DFT results

additional lanthanum atom in the amorphous SiO2 matrix, εF = Eg/2, referenced to the VBM / DFT-r2SCAN (remark: not checked against measurements; a learned potential made the glass) / most stable charge state 1 e
gaseous TaF2Cl2, name: dichlorodifluorotantalum / ωB97M-V without VV10//ωB97X-D3(BJ) / dipole moment 0.39 D
surface reaction cyclo[CH(SiCl2)CHCHCHCH](ads) → cyclo[CH(SiCl)CHCHCHCH](ads) + Cl(ads) on CoSi(100) with mixed Co/Si termination / rev-vdW-DF2 (remark: this method missed its lab check) / activation barrier from the adsorbed reactant 0.11 eV
reaction Rh(CH3CH(CH2)CH3)(PF3)2* → Rh(CH3C(CH2)CH3)(PF3)2* + H* on Al/Rh-terminated RhAl(110) / harmonic transition-state theory on optB88-vdW//rev-vdW-DF2 (remark: the same calculation in rev-vdW-DF2 missed its lab check on barriers; further bonds break past the saddle) / log10 of the forward rate constant in s⁻¹ (200 °C) 9.2 / log10 of the forward rate constant in s⁻¹ (300 °C) 10.0 / log10 of the forward rate constant in s⁻¹ (400 °C) 10.6
H_O (one H on an O site) in amorphous In-Ga-Zn oxide with In:Ga:Zn = 1:3:6 / DFT-r2SCAN (remark: a learned potential made the glass; not checked against measurements; the RPA puts such levels lower in energy; some of its traps are shallow in r2SCAN, and may ionise in a larger cell) / standard deviation over sites of the transition level (+1/-1) 0.19 eV / standard deviation over sites of the transition level (+1/-1, after any downhill hop at each charge) 0.16 eV
glassy Ta2O5, reaction Ta-O + H2O → Ta-OH + H-O of one molecule with one Ta-O bond, site selected for a low-lying product state, Ta–O distance 1.92 Å, first shell of 6 O for the attacked Ta and 2 Ta for the leaving O, Ta–O–Ta = 143° / rev-vdW-DF2 on r2SCAN+rVV10 geometries (remark: barely checked against measurements; a learned potential made the glass; other bonds change too; probably about 0.2 eV too low, to judge by coupled cluster on molecules; the search is unsure in glasses with a metal; includes the molecule's move from another atom, where it may react more easily; the attacked bond doesn't fully break) / activation barrier (from the molecule's lowest state beside the bond) 1.26 eV
glassy Sc2O3, reaction Sc-O + H2O → Sc-OH + H-O of one molecule with one Sc-O bond, breaking one 2.02 Å bond, chosen for its low saddle-point energy, between an attacked Sc with 6 O ligands and a leaving O linking 3 Sc at 98° and 123° to the bond / r2SCAN+rVV10 (remark: not checked against measurements; a learned potential made the glass; other bonds change too; the search is unsure in glasses with a metal) / energy of the molecule beside the bond before it reacts (relative to the free gas and the empty glass) -0.19 eV
bixbyite In2O3, Sb replacing In (Sb_{In}), S6 site of the In sublattice, net charge +2 / DFT-PBEsol / distance from Sb to O (the 6 nearest O) 2.03 Å / stretching force constant between Sb and O (the 6 nearest O) 8.5 eV/Å²
Y adatom on free-standing 1H-MoS2 monolayer with a MoS_6 vacancy, one Mo removed with all six nearest S / rev-vdW-DF2 on r2SCAN+rVV10 geometries (remark: the same calculation in r2SCAN+rVV10 missed its lab check; the empty opening is metastable) / binding energy (at its deepest site, against the free atom, positive if bound) 7.82 eV / energy relative to the free atom (at the transition state for passing through) -7.28 eV / energy relative to an adatom on the pristine sheet (at its deepest site) -5.29 eV / energy relative to an adatom on the pristine sheet (at the transition state for passing through) -4.75 eV
the gas-phase dissociative ionization e⁻ + OsH2 → OsH + H⁺ + 2 e⁻ / r2SCAN-D4//ωB97X-D3(BJ) (remark: not checked against measurements) / thermochemical threshold energy at 0 K 16.63 eV
solid Zn(C10H20N3S2)2 (C10H20N3S2 has SMILES CCN(CC)C(=S)N=C([S-])N(CC)CC), molecular crystal, space group P21/c, 4 formula units per primitive cell / rev-vdW-DF2 / mean Zn-S bond length 2.318 Å / shortest intermolecular C-H contact 2.57 Å / shortest intermolecular H-H contact 2.08 Å / shortest intermolecular S-H contact 2.83 Å / shortest intermolecular Zn-C contact 4.09 Å
AlN(0001) with a mixed 3:1 NH2:NH3 termination, one group on every top Al atom, reaction N-H* + MoOF4 → N-MoOF3* + HF, simulation cell cross-section 1.00 nm² / optB88-vdW//r2SCAN+rVV10 (remark: r2SCAN+rVV10 missed its lab check on barriers; an unconfirmed saddle; includes a surface proton's move; other bonds change too; the polar slab has an unscreened field; the saddle may be that of another motion) / activation barrier (from the adsorbed state) 0.67 eV